GGA-PBE predicts that rhombohedral Pt$_{6}$Pb$_{4}$B in R$\bar{3}$m has a volume per atom of 20 Å3/atom.